DFT results

At the transition-state theory on r2SCAN+rVV10 level, the reaction Al-O + H2O → Al-OH + H-O of one molecule with one Al-O bond in glassy Al2SiO5 (single representative site, r(Al–O) = 1.87 Å, 5 O on the attacked Al, 4 Al on the leaving O, angles to the bond 84°/123°/138°) (remark: not checked against measurements; a learned potential made the glass; other bonds change too; the search is unsure in glasses with a metal; the highest of 2 saddles; no tunnelling or back reaction) shows a log10 per-bond rate (s⁻¹, equilibrated with 1 bar of gas, 400 °C) of -8.6 and a log10 per-bond rate (s⁻¹, equilibrated with 1 bar of gas, 900 °C) of -2.9.
At the transition-state theory on r2SCAN+rVV10 level, the reaction As-Se + H2O → As-OH + H-Se of one molecule with one As-Se bond in amorphous As2Se3 (at one 2.52 Å bond picked for a low transition state, with the attacked As bonded to 3 Se, and the leaving Se to 2 As at an angle of 87° to the bond) (remark: not checked against measurements; a learned potential made the glass; includes a lasting rearrangement of the glass; no tunnelling or back reaction) shows a log10 per-bond rate (s⁻¹, equilibrated with 1 bar of gas, 400 °C) of 1.8 and a log10 per-bond rate (s⁻¹, equilibrated with 1 bar of gas, 900 °C) of 3.4.
According to transition-state theory on r2SCAN+rVV10, the reaction Al-O + CH3OH → Al-OCH3 + H-O of one molecule with one Al-O bond in glassy Al2O3 (single representative site, r(Al–O) = 1.81 Å, 4 O on the attacked Al, 4 Al on the leaving O, angles to the bond 105°/106°/109°) (remark: not checked against measurements; a learned potential made the glass; other bonds change too; may be several orders of magnitude too high; the search is unsure in glasses with a metal; includes a lasting rearrangement of the glass; a higher saddle may lie on the way; no tunnelling or back reaction) has a log10 per-bond rate (s⁻¹, equilibrated with 1 bar of gas, 25 °C) of -84.3.
At the transition-state theory on r2SCAN+rVV10 level, the reaction Si-N + H2S → Si-SH + H-N of one molecule with one Si-N bond in glassy Si3N4 (for one representative 1.74 Å Si–N bond, attacked Si coordinated by 4 N, leaving N by 3 Si, at 109° and 130° to the breaking bond) (remark: not checked against measurements; a learned potential made the glass; other bonds change too; may be several orders of magnitude too high; the attacked bond doesn't fully break; no tunnelling or back reaction) shows a log10 per-bond rate (s⁻¹, equilibrated with 1 bar of gas, 25 °C) of -73.5.
At the transition-state theory on r2SCAN+rVV10 level, the reaction Si-O + H2O → Si-OH + H-O of one molecule with one Si-O bond in glassy HfSiO4 (one site chosen for a low-lying TS, bond length 1.59 Å, attacked Si neighbors: 4 O, leaving O neighbors: 1 Si + 1 Hf, Si–O–Hf angle: 117°) (remark: not checked against measurements; a learned potential made the glass; other bonds change too; the search is unsure in glasses with a metal; the attacked bond doesn't fully break; no tunnelling or back reaction) shows a log10 per-bond rate (s⁻¹, equilibrated with 1 bar of gas, 400 °C) of 2.7 and a log10 per-bond rate (s⁻¹, equilibrated with 1 bar of gas, 900 °C) of 6.3.
According to transition-state theory on r2SCAN+rVV10, the reaction Si-C + NH3 → Si-NH2 + H-C of one molecule with one Si-C bond in amorphous SiOC (9 at.% C, no H, modeled as Si42C10O64) (attack at Si with 3 O and 1 C nearest neighbors, breaking a typical 1.97 Å bond to C, which has 4 Si neighbors and bond angles of 100°, 110° and 111° with that bond) (remark: not checked against measurements; the glass is a bond-switching model; other bonds change too; rough, as the saddle's unstable mode wasn't resolved; no tunnelling or back reaction) has a log10 per-bond rate (s⁻¹, equilibrated with 1 bar of gas, 400 °C) of -22.2 and a log10 per-bond rate (s⁻¹, equilibrated with 1 bar of gas, 900 °C) of -11.0.
According to transition-state theory on r2SCAN+rVV10, the reaction Al-O + NH3 → Al-NH2 + H-O of one molecule with one Al-O bond in glassy HfAl2O5 (for one representative 1.82 Å Al–O bond, attacked Al coordinated by 5 O, leaving O by 3 Al, at 98° and 132° to the breaking bond) (remark: not checked against measurements; a learned potential made the glass; other bonds change too; the search is unsure in glasses with a metal; the attacked bond doesn't fully break; no tunnelling or back reaction) has a log10 per-bond rate (s⁻¹, equilibrated with 1 bar of gas, 400 °C) of -17.8 and a log10 per-bond rate (s⁻¹, equilibrated with 1 bar of gas, 900 °C) of -8.5.
At the transition-state theory on r2SCAN+rVV10 level, the reaction P-O + H2O → P-OH + H-O of one molecule with one P-O bond in borophosphosilicate glass with a 3:2:14 molar ratio of boron to phosphorus to silicon (model composition Si28B6P4O75) (single representative site, bond length 1.57 Å, bond angle 127° at the leaving O, nearest neighbors 4 O for the attacked P and 1 P and 1 Si for the leaving O) (remark: not checked against measurements; the glass is a bond-switching model; other bonds change too; the highest of 3 saddles; the H passes by way of another atom; rough, as the saddle's unstable mode wasn't resolved; a higher saddle may lie on the way; no tunnelling or back reaction) shows a log10 per-bond rate (s⁻¹, equilibrated with 1 bar of gas, 400 °C) of -5.1 and a log10 per-bond rate (s⁻¹, equilibrated with 1 bar of gas, 900 °C) of -0.9.